First-principles data

HSE06 hybrid DFT gives a sheet of ZrS2 (on the lattice of SnS2) a valence band maximum below the vacuum level of 7.1 eV.
DFT (PBEsol) gives a freestanding sheet of Hf₂Se₆Zr a valence band maximum below the vacuum level of 5.5 eV.
DFT (PBE) gives a sheet of WSe2 (on the lattice of WS2) a valence band maximum below the vacuum level of 4.9 eV.
optB86b-vdW predicts that a sheet of WMoSe4 (-1.6% biaxial strain in its plane) has a valence band maximum below the vacuum level of 5.3 eV.
HSE06@PBE gives a freestanding sheet of IInTe a valence band maximum below the vacuum level of 6.7 eV.
revPBE predicts that a freestanding sheet of ordered MoS₁.₅Se₀.₅ (under an in-plane biaxial strain of -1%) (remark: doubtful) has a valence band maximum below the vacuum level of 5.3 eV.
DFT (PBE) predicts that a freestanding sheet of HfMoNb₂S₄Se₄ (remark: doubtful) has a valence band maximum below the vacuum level of 5.8 eV.
WC gives a freestanding sheet of PtS₆Sn₂ a valence band maximum below the vacuum level of 6.4 eV.
r2SCAN meta-GGA predicts that a freestanding sheet of germanium monosulfide (GeS) (under an in-plane biaxial strain of +0.5%) has a valence band maximum below the vacuum level of 5.4 eV.
DFT-LDA gives a freestanding sheet of HfS₈Sn₂Zr a valence band maximum below the vacuum level of 6.7 eV.
DFT (PBE) gives a freestanding sheet of ordered Hf₀.₅Zr₀.₅Se₂ (+3% uniaxial strain along the shortest lattice vector) a valence band maximum below the vacuum level of 5.6 eV.
HSE06 hybrid DFT gives a freestanding sheet of chromium thiophosphate (CrPS₄) a valence band maximum below the vacuum level of 6.7 eV.
r2SCAN meta-GGA predicts that a freestanding sheet of BiScSeTe₂ (remark: doubtful: the k-points may have missed a band edge, or a crossing of bands) has a valence band maximum below the vacuum level of 5.5 eV.
DFT (PBE) predicts that a freestanding sheet of tin monoxide (SnO) (under an in-plane biaxial strain of -0.5%) has a valence band maximum below the vacuum level of 5.2 eV.
PW91 gives a freestanding sheet of Al₃GaIn₂S₉ (at the lattice parameters of In₂GaSb₃S₉) (remark: doubtful) a valence band maximum below the vacuum level of 6.6 eV.
LAK predicts that a freestanding sheet of MoS₂Se₆W₃ (remark: doubtful) has a valence band maximum below the vacuum level of 5.3 eV.
HSE03 predicts that a freestanding sheet of S₂Se₂SnZr has a valence band maximum below the vacuum level of 6.4 eV.
HSE06 hybrid DFT predicts that a freestanding sheet of Hf₂S₄Se₃TeTi₂ (remark: doubtful) has a valence band maximum below the vacuum level of 5.7 eV.
DFT (PBE) gives a freestanding sheet of Bi₂S₂Sb₂Se₃Te (remark: doubtful) a valence band maximum below the vacuum level of 5.6 eV.
rSCAN predicts that a freestanding sheet of S₂Sb₂SnTe₂ (under an in-plane biaxial strain of +2%) (remark: doubtful) has a valence band maximum below the vacuum level of 5.4 eV.
BLYP gives a sheet of Sc2SeTe2 a valence band maximum below the vacuum level of 4.9 eV.
revPBE predicts that a sheet of Mg2GeSe6S has a valence band maximum below the vacuum level of 6.0 eV.
r2SCAN meta-GGA gives a sheet of Mo2SSe3 (+2% uniaxial strain in its plane, at right angles to a shortest lattice vector, other dimensions held) (remark: doubtful) a valence band maximum below the vacuum level of 5.5 eV.
DFT (PBE) gives a freestanding sheet of ordered WSe₁.₅S₀.₅ (remark: doubtful) a valence band maximum below the vacuum level of 5.3 eV.
DFT (PBE) predicts that a sheet of Sn4N4Cl3Br (remark: doubtful) has a valence band maximum below the vacuum level of 6.5 eV.
DFT (PBEsol) predicts that a freestanding sheet of In₄S₂SeTe (remark: doubtful) has a valence band maximum below the vacuum level of 5.8 eV.
DFT (PBE) gives a freestanding sheet of ordered Sn₀.₇₅Ge₀.₂₅Se (remark: doubtful) a valence band maximum below the vacuum level of 4.5 eV.
PW91 predicts that a freestanding sheet of thallium bromide (TlBr) has a valence band maximum below the vacuum level of 5.4 eV.
DFT-LDA gives a sheet of MoS2 (+2.4% biaxial strain in its plane) a valence band maximum below the vacuum level of 5.8 eV.
LDA+U gives a sheet of ZnSnBr6 a valence band maximum below the vacuum level of 7.2 eV.
r2SCAN meta-GGA gives a freestanding sheet of tungsten ditelluride (WTe₂) a valence band maximum below the vacuum level of 4.9 eV.
HSE06@PBE predicts that a freestanding sheet of cadmium iodide (CdI₂) (under an in-plane biaxial strain of +3%) has a valence band maximum below the vacuum level of 7.0 eV.